Computed values

Q: What does r²SCAN+D3(BJ) give for C6H16O14 in P-1 (-0.5% biaxial strain in the (001) plane)?
A: The calculated bandgap energy is 5.6 eV.

Task: estimate the DD-r²SCANH result for SrPdBr₆ in R3̄, No. 148 (uniaxial strain ε = -1% along [11̄00]).
Answer: calculated bandgap energy 2.0 eV

Q: What does LDA give for VS₂ (vanadium(IV) sulfide) in P6₃mc, No. 186?
A: The calculated bandgap energy is 0.0 eV.

Task: estimate the vdW-DF-C09 result for HfSnVS₆ in P312, No. 149.
Answer: calculated bandgap energy 0.0 eV

Task: estimate the HSE06 result for Re₃Pt₁₂Co in P4/mmm, No. 123.
Answer: calculated bandgap energy 0.0 eV

Task: estimate the LDA result for Li₅BiO₅ in C2/m, No. 12.
Answer: calculated bandgap energy 1.3 eV

Task: estimate the evGW0@r²SCAN result for CaGa2S4 in I422.
Answer: calculated bandgap energy 4.7 eV
In experiments on CaGa2S4 (orthorhombic, Fddd), the band gap is 4.2 eV.

Task: estimate the AM05 result for T′-lanthanum copper oxide (+3.6% [100]/[001] shear strain).
Answer: calculated bandgap energy 0.0 eV

Task: estimate the HISS result for D022 niobium trialuminide (biaxially strained by +2% in the (110) plane, cell otherwise fixed).
Answer: calculated bandgap energy 0.0 eV
In experiments on unstrained NbAl3 (tI8 (Al3Ti type), I4/mmm), the band gap is 0 eV (a metal, no gap).

Task: estimate the PBE0 result for BaMgAg2V2O8 in P-3 (+1.6% uniaxial strain along [0001]).
Answer: calculated bandgap energy 5.1 eV

Task: estimate the HSE06 result for AuSnBi in P4̄3m, No. 215 (in the unit cell of AgSnBi).
Answer: calculated bandgap energy 0.0 eV

Task: estimate the LDA result for CaO₂ (calcium dioxide) in Fm3̄m, No. 225 (remark: doubtful: a missing or small moment may come from starting with too little spin, or none).
Answer: calculated bandgap energy 0.0 eV